Simulation summary

* Zr3Se4Te2 (space group C2/m), two-dimensional structure, 2 monolayers: DFT (LDA) density of electronic states g(E) within roughly 0.2 eV on either side of the Fermi level 0.172 states/eV per atom
* Nb2Pd (100) (space group Fmmm), thickness t = 9.0 Å: DFT-HSE06 density of electronic states g(E) within roughly 0.2 eV on either side of the Fermi level 0.807 states/eV per atom
* ZrCuSi2 (100) (space group P4/nmm), thickness t = 5.5 Å: DFT-r2SCAN density of electronic states g(E) within roughly 0.2 eV on either side of the Fermi level 0.505 states/eV per atom
* Cs2HgBr (001) (space group Cmcm), thickness t = 7.7 Å: r2SCAN+SOC (remark: doubtful) density of electronic states g(E) within roughly 0.2 eV on either side of the Fermi level 0.408 states/eV per atom
* Hf4SbAsP2 (space group P-6m2): DFT-PBEsol density of electronic states g(E) within roughly 0.2 eV on either side of the Fermi level 0.206 states/eV per atom, G_H 80.53 GPa, Young's modulus (Voigt–Reuss–Hill average) 202.5 GPa, stiffness matrix element C11 206.3 GPa, stiffness matrix element C12 92.27 GPa, stiffness matrix element C13 106.4 GPa
* Ni5As2 (010) (space group Ibam), thickness t = 11.2 Å: DFT-r2SCAN density of electronic states g(E) within roughly 0.2 eV on either side of the Fermi level 0.634 states/eV per atom
* MgPdGa (space group I4mm), (100) surface, 8.1 Å film: DFT-r2SCAN density of electronic states g(E) within roughly 0.2 eV on either side of the Fermi level 0.327 states/eV per atom
* ZrNbSb (space group I4/mmm), (001) surface, 14.9 Å film: mBEEF density of electronic states g(E) within roughly 0.2 eV on either side of the Fermi level 0.627 states/eV per atom
* CaCo4In6 (space group I-42m), (001) surface, 14.3 Å film: DFT-r2SCAN density of electronic states g(E) within roughly 0.2 eV on either side of the Fermi level 0.490 states/eV per atom, degree of spin polarisation around E_F 13.44 %, maximum spin magnetic moment on a single atom 1.818 Bohr magnetons
* Mg6Y2Zr (space group P6/mmm): WC density of electronic states g(E) within roughly 0.2 eV on either side of the Fermi level 0.899 states/eV per atom, G_H 28.80 GPa, Young's modulus (Voigt–Reuss–Hill average) 71.78 GPa, stiffness matrix element C11 104.4 GPa, stiffness matrix element C12 23.49 GPa, stiffness matrix element C13 23.48 GPa
* Zr2AlN (11-20) (space group R-3m), thickness t = 9.6 Å: DFT-r2SCAN density of electronic states g(E) within roughly 0.2 eV on either side of the Fermi level 0.437 states/eV per atom
* Ca3Pt4Si2 (010) (space group C2/m), thickness t = 6.4 Å: rMS-RPBEl density of electronic states g(E) within roughly 0.2 eV on either side of the Fermi level 0.462 states/eV per atom